Calculated properties

HSE06+BSE predicts that the YAgS2(1 0 0) surface (#10) (6.5 Å thick layer) has an Eb (lowest direct exciton) of 0.752 eV and a first bright exciton energy EX of 2.225 eV.
HSE12s predicts that a sheet of VCdI4 (C2/m) (2 layers) has a maximum atom-resolved spin moment of 2.705 μ_B.